formula; space group; case; functional; remark; result
cobalt metal; P63/mmc; cleavage along a (0001) plane doped with Zn at Co sites, zinc sheet concentration 4.78/nm², equivalent to 1 in every 4 primitive planar cells, neutral supercell, split at an interlayer distance of 1.98 Å; DFT (PBEsol); -; "maximum local magnetic moment at a rigid opening of 2.2 Å 1.76 μB; maximum local magnetic moment at large rigid separation 1.76 μB"
osmium; P63/mmc; free-standing [0001] nanowire (d = 0.64 nm), 10 atoms/cell; r2SCAN meta-GGA; "magnetic here, unlike the bulk, perhaps spuriously; functionals differ widely on its moments"; "largest local magnetic moment on any atom 0.66 μB; lowest signed atom-resolved magnetic moment (positive along the largest moment) -0.65 μB; net magnetic moment per 10-atom cell (sum of atomic moments) 0.02 μB"
iridium monosilicide; Pnma; free-standing [010] nanowire (d = 0.74 nm), Ir5Si5 per period, 10 atoms in total; r2SCAN meta-GGA; "magnetic here, unlike the bulk, perhaps spuriously; functionals differ widely on its moments; its moments gain little, and may vanish with more k-points"; "largest local magnetic moment on any atom 0.34 μB; lowest signed atom-resolved magnetic moment (positive along the largest moment) -0.03 μB; net magnetic moment per 10-atom cell (sum of atomic moments) 0.63 μB"
Ir; Fm-3m; free-standing 1.24 nm diameter [110] nanowire, 23 atoms per repeat; r2SCAN meta-GGA; "magnetic here, unlike the bulk, perhaps spuriously; functionals differ widely on its moments; its moments gain little, and may vanish with more k-points; a lower magnetic state may have been missed"; "largest local magnetic moment on any atom 0.36 μB; lowest signed atom-resolved magnetic moment (positive along the largest moment) -0.28 μB; net magnetic moment per 23-atom cell (sum of atomic moments) 0.34 μB"
carbon; Fd-3m; (111) cleavage with H occupying interstitial sites on the fracture plane, 1 H per primitive in-plane unit cell (planar density 18.24 × 10¹⁴ cm⁻²), electrically neutral cell, fracture plane between layers originally 1.54 Å apart; r2SCAN meta-GGA; "the electronic state may change as the cut opens; the guests by themselves already part the crystal"; "maximum local magnetic moment at a rigid opening of 0.25 Å 0.51 μB; maximum local magnetic moment at a rigid opening of 0.45 Å 0.51 μB; maximum local magnetic moment at a rigid opening of 0.65 Å 0.51 μB; maximum local magnetic moment at a rigid opening of 0.9 Å 0.51 μB; maximum local magnetic moment at a rigid opening of 1.4 Å 0.52 μB; maximum local magnetic moment at a rigid opening of 2.2 Å 0.52 μB"
cobalt monosilicide; P213; free-standing [100] nanowire (d = 1.08 nm), Co19Si19 per period, 38 atoms in total; r2SCAN meta-GGA; "magnetic here, unlike the bulk, perhaps spuriously; functionals differ widely on its moments"; "largest local magnetic moment on any atom 1.22 μB; lowest signed atom-resolved magnetic moment (positive along the largest moment) -0.79 μB; net magnetic moment per 38-atom cell (sum of atomic moments) 9.46 μB"
elemental tantalum; Im-3m; free-standing [110] nanowire (d = 1.09 nm), 24 atoms/cell; RPBE on rescaled r2SCAN geometries; functionals differ widely on its moments; largest local magnetic moment on any atom 0.00 μB
tungsten silicide; I4/mmm; freestanding 0.68-nm-thick (110)-oriented thin film, thickness: 3 atomic layers, adsorbate: Cl (ordered, top side only), coverage: 5.6 atoms/nm²; RPBE on rescaled r2SCAN geometries; -; "largest local magnetic moment on any atom 0.25 μB; lowest signed atom-resolved magnetic moment (positive along the largest moment) 0.00 μB; net magnetic moment per 10-atom cell (sum of atomic moments) 0.44 μB"
tungsten monocarbide; P-6m2; free-standing [10-10] nanowire (d = 1.19 nm), W27C27 per period, 54 atoms in total; PBEsol on rescaled r2SCAN geometries; -; "largest local magnetic moment on any atom 0.11 μB; lowest signed atom-resolved magnetic moment (positive along the largest moment) 0.00 μB; net magnetic moment per 54-atom cell (sum of atomic moments) 0.39 μB"
zirconium(III) nitride; Fm-3m; freestanding 1.19-nm-thick (111)-oriented thin film, 9-layer slab, Zr-terminated on both sides; r2SCAN meta-GGA; magnetic here, unlike the bulk, perhaps spuriously; "largest local magnetic moment on any atom 0.37 μB; lowest signed atom-resolved magnetic moment (positive along the largest moment) -0.06 μB; net magnetic moment per 9-atom cell (sum of atomic moments) 0.74 μB"
columbium; Im-3m; free-standing [100] nanowire (d = 1.32 nm), 25 atoms/cell; r2SCAN meta-GGA; "magnetic here, unlike the bulk, perhaps spuriously; functionals differ widely on its moments"; "largest local magnetic moment on any atom 0.29 μB; lowest signed atom-resolved magnetic moment (positive along the largest moment) 0.01 μB; net magnetic moment per 25-atom cell (sum of atomic moments) 2.23 μB"
titanium disilicide; Fddd; brittle cleavage parallel to the (110) crystallographic plane, C54 phase, b < a < c, cleaved at the 0.72 Å interlayer spacing, both surfaces Si-terminated; r2SCAN meta-GGA; r2SCAN probably overstates the clean faces' magnetism; "maximum local magnetic moment at a rigid opening of 2.6 Å 0.22 μB; maximum local magnetic moment at a rigid opening of 3.6 Å 0.26 μB; maximum local magnetic moment at large rigid separation 0.28 μB"
nickel disilicide; Fm-3m; freestanding 0.62-nm-thick (111)-oriented thin film, 6 atomic planes, both surfaces ending in Si 0.78 Å above the adjacent Ni plane as cut, ordered H overlayer adsorbed on the upper surface at a coverage of 8 atoms nm⁻²; r2SCAN meta-GGA; magnetic here, unlike the bulk, perhaps spuriously; "largest local magnetic moment on any atom 0.14 μB; lowest signed atom-resolved magnetic moment (positive along the largest moment) 0.00 μB; net magnetic moment per 7-atom cell (sum of atomic moments) 0.28 μB"
cobalt monoaluminide; Pm-3m; free-standing [111] nanowire (d = 0.84 nm), Al12Co12 per period, 24 atoms in total; r2SCAN on rescaled PBEsol geometries; -; "largest local magnetic moment on any atom 1.28 μB; lowest signed atom-resolved magnetic moment (positive along the largest moment) -0.23 μB; net magnetic moment per 24-atom cell (sum of atomic moments) 9.48 μB"
rhodium aluminide; Pm-3m; freestanding 3.13-nm-thick (100)-oriented thin film, 21-layer slab, Al-terminated on both sides; r2SCAN meta-GGA; magnetic here, unlike the bulk, perhaps spuriously; "largest local magnetic moment on any atom 0.27 μB; lowest signed atom-resolved magnetic moment (positive along the largest moment) -0.27 μB; net magnetic moment per 21-atom cell (sum of atomic moments) 0.00 μB"
tantalum(III) nitride; P-6m2; free-standing [2-1-10] nanowire (d = 0.61 nm), Ta4N4 per period, 8 atoms in total; PBEsol on rescaled r2SCAN geometries; -; "largest local magnetic moment on any atom 0.27 μB; lowest signed atom-resolved magnetic moment (positive along the largest moment) -0.27 μB; net magnetic moment per 8-atom cell (sum of atomic moments) 0.00 μB"
titanium(III) nitride; Fm-3m; free-standing [111] nanowire (d = 0.79 nm), Ti19N19 per period, 38 atoms in total; PBEsol on rescaled r2SCAN geometries; -; "largest local magnetic moment on any atom 0.34 μB; lowest signed atom-resolved magnetic moment (positive along the largest moment) -0.01 μB; net magnetic moment per 38-atom cell (sum of atomic moments) 3.96 μB"
metallic rhodium; Fm-3m; free-standing [110] nanowire (d = 0.96 nm), 14 atoms/cell; RPBE on rescaled r2SCAN geometries; functionals differ widely on its moments; "largest local magnetic moment on any atom 0.44 μB; lowest signed atom-resolved magnetic moment (positive along the largest moment) 0.09 μB; net magnetic moment per 14-atom cell (sum of atomic moments) 4.68 μB"
nickel monoaluminide; Pm-3m; free-standing [100] nanowire (d = 0.91 nm), Al8Ni8 per period, 16 atoms in total; PBEsol on rescaled r2SCAN geometries; functionals differ widely on its moments; largest local magnetic moment on any atom 0.00 μB
ruthenium monoaluminide; Pm-3m; free-standing [111] nanowire (d = 1.56 nm), Al37Ru37 per period, 74 atoms in total; RPBE on rescaled r2SCAN geometries; functionals differ widely on its moments; "largest local magnetic moment on any atom 0.26 μB; lowest signed atom-resolved magnetic moment (positive along the largest moment) -0.02 μB; net magnetic moment per 74-atom cell (sum of atomic moments) 3.28 μB"
IrAl; Pm-3m; freestanding 0.75-nm-thick (100)-oriented thin film, 5-layer slab, Al-terminated on both sides; RPBE on rescaled r2SCAN geometries; -; "largest local magnetic moment on any atom 0.09 μB; lowest signed atom-resolved magnetic moment (positive along the largest moment) -0.09 μB; net magnetic moment per 5-atom cell (sum of atomic moments) 0.00 μB"
niobium monophosphide; I41md; free-standing [110] nanowire (d = 0.78 nm), Nb7P7 per period, 14 atoms in total; RPBE on rescaled r2SCAN geometries; -; "largest local magnetic moment on any atom 0.44 μB; lowest signed atom-resolved magnetic moment (positive along the largest moment) -0.02 μB; net magnetic moment per 14-atom cell (sum of atomic moments) 1.15 μB"
niobium monoarsenide; I41md; freestanding 1.18-nm-thick (001)-oriented thin film, asymmetric slab of 8 atomic layers, ordered H adlayer (8.3 atoms/nm²) on the Nb-terminated top surface; r2SCAN meta-GGA; "magnetic here, unlike the bulk, perhaps spuriously; functionals differ widely on its moments"; "largest local magnetic moment on any atom 0.45 μB; lowest signed atom-resolved magnetic moment (positive along the largest moment) -0.03 μB; net magnetic moment per 9-atom cell (sum of atomic moments) 0.52 μB"
PtAl; P213; free-standing 1.5 nm diameter [110] nanowire, 84 atoms per repeat, as Al42Pt42; PBEsol on rescaled r2SCAN geometries; functionals differ widely on its moments; largest local magnetic moment on any atom 0.00 μB
molybdenum monophosphide; P-6m2; free-standing [0001] nanowire (d = 0.96 nm), Mo8P8 per period, 16 atoms in total; RPBE on rescaled r2SCAN geometries; functionals differ widely on its moments; "largest local magnetic moment on any atom 0.66 μB; lowest signed atom-resolved magnetic moment (positive along the largest moment) -0.59 μB; net magnetic moment per 16-atom cell (sum of atomic moments) 0.12 μB"
elemental ruthenium; P63/mmc; freestanding 1.35-nm-thick (11-20)-oriented thin film, 10 monolayers; r2SCAN meta-GGA; "magnetic here, unlike the bulk, perhaps spuriously; functionals differ widely on its moments"; "largest local magnetic moment on any atom 0.99 μB; lowest signed atom-resolved magnetic moment (positive along the largest moment) -0.02 μB; net magnetic moment per 20-atom cell (sum of atomic moments) 3.76 μB"
TiAl; P4/mmm; free-standing 0.76 nm diameter [110] nanowire, indices of the four-atom cell, 8 atoms per repeat, as Al4Ti4; r2SCAN meta-GGA; magnetic here, unlike the bulk, perhaps spuriously; "largest local magnetic moment on any atom 1.29 μB; lowest signed atom-resolved magnetic moment (positive along the largest moment) -0.04 μB; net magnetic moment per 8-atom cell (sum of atomic moments) 4.45 μB"
ruthenium monosilicide; Pm-3m; free-standing [111] nanowire (d = 0.56 nm), Ru5Si5 per period, 10 atoms in total; RPBE on rescaled r2SCAN geometries; -; "largest local magnetic moment on any atom 0.32 μB; lowest signed atom-resolved magnetic moment (positive along the largest moment) -0.01 μB; net magnetic moment per 10-atom cell (sum of atomic moments) 0.98 μB"
tantalum monophosphide; I41md; freestanding 1.71-nm-thick (001)-oriented thin film, 12 atomic layers thick, inequivalent surfaces, Ta termination on top; RPBE on rescaled r2SCAN geometries; functionals differ widely on its moments; "largest local magnetic moment on any atom 0.49 μB; lowest signed atom-resolved magnetic moment (positive along the largest moment) -0.02 μB; net magnetic moment per 12-atom cell (sum of atomic moments) 0.49 μB"
common salt; Fm-3m; brittle cleavage parallel to the (111) crystallographic plane, cleaved between atomic layers 1.62 Å apart, one surface Na-terminated and the other Cl-terminated; r2SCAN meta-GGA; -; maximum local magnetic moment at a rigid opening of 3.6 Å 0.11 μB